DFT results

the reaction CCHCHCO* → CHCHC* + CO* on Ru(0001) | harmonic transition-state theory on r2SCAN+rVV10//rev-vdW-DF2 (remark: the same calculation in rev-vdW-DF2 missed its lab check on barriers; the saddle is mainly another motion than the bond's breaking) | log10 k_fwd (s⁻¹) at 200 °C 4.6 | log10 k_fwd (s⁻¹) at 300 °C 6.2 | log10 k_fwd (s⁻¹) at 400 °C 7.2 | log10 of the reverse rate constant in s⁻¹ at 300 °C, per site at unit coverages 1.2
the reaction AlCl2I* → AlCl2* + I* on Al-terminated γ-TiAl(110) | harmonic transition-state theory on rev-vdW-DF2 (remark: this method missed its lab check on barriers; the saddle is mainly another motion than the bond's breaking) | log10 k_fwd (s⁻¹) at 200 °C 11.5 | log10 k_fwd (s⁻¹) at 300 °C 11.7 | log10 k_fwd (s⁻¹) at 400 °C 11.8 | log10 of the reverse rate constant in s⁻¹ at 300 °C, per site at unit coverages 11.3 | base-10 logarithm of the reactive sticking coefficient at 300 °C 0.0
SiH4* dissociation into SiH3* and H* on the Si-terminated (112) surface of tetragonal MoSi2 with 7.3 preadsorbed O atoms per nm², surface cell area 1.24 nm² | harmonic transition-state theory on optB88-vdW//rev-vdW-DF2 (remark: the same calculation in rev-vdW-DF2 missed its lab check on clean surfaces' barriers; the surface itself rearranges; the layer rearranges into a lower form than its reference; the layer has a lower arrangement that the search missed; counts from the reactant's rearranged layer; may include a further rebuilding of the surface) | log10 k_fwd (s⁻¹) at 200 °C 4.7 | log10 k_fwd (s⁻¹) at 300 °C 5.9 | log10 k_fwd (s⁻¹) at 400 °C 6.7 | log10 of the reverse rate constant in s⁻¹ at 300 °C, per site at unit coverages -3.5
reaction cyclo[C(CH)CCHCHCH]* → cyclo[CCCHCHCH]* + CH* on Al/Sc-terminated Al3Sc(111) | harmonic transition-state theory on r2SCAN+rVV10//rev-vdW-DF2 (remark: the same calculation in rev-vdW-DF2 missed its lab check on barriers) | log10 k_fwd (s⁻¹) at 200 °C 0.1 | log10 k_fwd (s⁻¹) at 300 °C 2.3 | log10 k_fwd (s⁻¹) at 400 °C 3.8 | log10 of the reverse rate constant in s⁻¹ at 300 °C, per site at unit coverages 2.6